First-principles data

formula; space group; case; measured; theory; remark; result
Li4Mg2Ag8ZnCd; P2/m; -; -; SevenNet-0 (machine-learned potential); -; volume 17.3 Å³/atom
PrH3O3; P63/m; -; -; MACE-MPA-0 (machine-learned potential); -; volume 10.1 Å³/atom
ZrVS4; -; 2D sheet; -; r²SCAN+rVV10; -; net magnetic moment 0.17 μB/atom
SnSiO4; Cmmm; neutral Si vacancy, under +1.5% of biaxial strain in the (010) plane ({110} on the underlying tetragonal axes), 24-atom cell, from the pure elements; -; MACE-MPA-0 (machine-learned potential); -; formation energy 12.53 eV
GaAl2N3; Cm; neutral missing Ga atom (site 2 of 2), 24-atom cell, chemical potentials of the pure elements; -; PET-OMat-S (machine-learned potential); -; formation energy 7.25 eV
zincblende Si0.5Ge0.5 (110); F-43m; 7.8 Å slab, dangling bonds saturated with H; -; LDA; -; ionization energy 4.68 eV
LiAsSe2 (010); Cc; slab thickness = 5.4 Å; -; PBE0@PBE; -; ionization energy 6.17 eV
GeSn2Si3N8; Pm; -; -; PBEsol; -; "shear modulus (Hill average) 63.71 GPa; Young's modulus (Hill average) 170.0 GPa; highest zone-centre vibration of the computed cell 990.1 cm⁻¹; Poisson's ratio (Hill average) 0.334; Vickers hardness (empirical estimate) 9.620 GPa; longitudinal speed of sound in a polycrystal 7.327 km/s"
Ba2LaNbO6; C2/m; neutral La antisite on the Ba site, 30-atom cell, chemical potentials of the pure elements; -; MACE-MPA-0 (machine-learned potential); -; formation energy -0.98 eV
ordered In0.5Ga0.5N; Pmc21; neutral missing Ga atom, 32-atom host supercell; -; PBEsol; -; "mean outward shift of the defect site's first shell of neighbours 0.252 Å; largest shift of a host atom 0.299 Å"
BPS2O2; C2; -; -; LDA; -; formation energy -1.36 eV/atom
TiVSi4 (010); Amm2; slab thickness = 3.5 Å; -; PBE; -; surface energy 2.01 J/m2
Zn2SSe; R3m; Bi substituting for S (site 2 of 2), 1 in 8; -; r2SCAN; doubtful: the moment doesn't fit the electron count, so bands are partly filled on this k-mesh; "calculated widest gap near the Fermi level 0.801 eV; calculated gap between filled and empty levels 0.000 eV"
triclinic ruthenium tetraphosphide; -; neutral missing P atom (site 4 of 6), P-rich limit, 30-atom supercell; -; MACE-MPA-0 (machine-learned potential); -; formation energy 2.12 eV
GaIn3As4; Pmm2; -; -; PBEsol; -; volume 26.8 Å³/atom
BeCo; Pm-3m; Cu substituting for Be, 1 in 16; -; PBEsol; -; "density of states within about 0.4 eV of the Fermi level 0.984 states/eV per atom; spin polarisation near the Fermi level -41.36 %; largest spin moment on one atom 0.469 μB"
calcium chloride (CaCl2); R-3m; -; CaCl2 (Pnnm): band gap = 10.5 eV (single crystal, XPS and quantum yield); HSE03; -; "calculated widest gap near the Fermi level 6.484 eV; calculated gap between filled and empty levels 6.484 eV"
Mn2CoPtNi12; I4/mmm; -; -; PBEsol; -; "density of states within about 0.4 eV of the Fermi level 1.292 states/eV per atom; spin polarisation near the Fermi level -35.03 %; largest spin moment on one atom 3.088 μB; energy of mixing from MnCoNi6 and MnPtNi6 in the P4/mmm structure 6.106 meV/atom"
ordered Hg0.5Zn0.5S (11-20); P3m1; slab thickness = 3.9 Å; -; HSE06@PBE; -; calculated smallest direct gap 3.241 eV
KLiAg6Se4; Cm; -; -; r²SCAN+rVV10; doubtful: it includes the strain energy of another functional's geometry; energy of mixing from KAg3Se2 and LiAg3Se2 in the C2/m structure 27.79 meV/atom
zinc-blende GaP; F-43m; -; longitudinal speed of sound = 6.32 km/s (298 K), transverse speed of sound = 3.75 km/s, Debye temperature = 450 K (zincblende, 0 K); PBEsol; -; "longitudinal speed of sound in a polycrystal 6.111 km/s; transverse speed of sound in a polycrystal 3.573 km/s; elastic Debye temperature 434.1 K"
beta-bismuth tetratitanate; -; O-site P (site 2 of 6), 4.55% P-doped; -; LAK; doubtful; "net spin moment of the cell 1 μB; largest spin moment on one atom 0.334 μB"
ordered Zr0.25Ti0.75O2 (100); Cmmm; slab thickness = 9.9 Å; -; PBE0; -; electron affinity 5.10 eV
ordered Ge0.5Si0.5O2 (110); C2221; slab thickness = 15.2 Å; -; PBE; -; "mean distance to the nearest neighbour 1.653 Å; distance between the film's outermost nuclei 14.08 Å; shortest distance between two atoms 1.611 Å"
diamond-cubic germanium; Fd-3m; neutral interstitial H, 32-atom cell, chemical potentials of the pure elements; -; LDA; doubtful: it includes the strain energy of another functional's geometry; formation energy 1.31 eV
t-hafnium oxide; -; -; HfO2 (phase not stated): formation enthalpy = -271 kcal/mol, or -3.92 eV/atom (298 K); WC; doubtful: it includes the strain energy of another functional's geometry; formation energy -3.53 eV/atom
ordered Sn0.25Ge0.75 (10-10); P-3m1; 14.4 Å slab, dangling bonds saturated with H; -; LDA; doubtful: it includes the strain energy of another functional's geometry; surface energy relative to the bulk and H2 molecules 0.158 J/m²
ferroelectric lithium niobate (11-20); R3c; slab thickness = 10.3 Å; bulk LiNbO3 (R3c): smallest direct gap = 4.0 eV (single crystal, 298 K, direct transition); HSE06@PBE; -; calculated smallest direct gap 5.057 eV
Ga2SeS; R3m; -; -; PBE+D3(BJ); -; "lattice constant a 3.695 Å; lattice constant c 23.46 Å; density 4.499 g/cm³; mean distance to the nearest neighbour 2.419 Å; mean spacing of the layers 7.821 Å"
tetrataenite (NiFe); -; (110) surface plane, slab thickness = 8.7 Å; -; PBEsol; -; work function 4.72 eV
alpha-gallium oxide (0001); -; slab thickness = 6.7 Å; -; PBE; -; ionization energy 7.13 eV
ordered Cd0.5Zn0.5Se (010); Cm; slab thickness = 8.3 Å; -; PBEsol; -; ionization energy 5.79 eV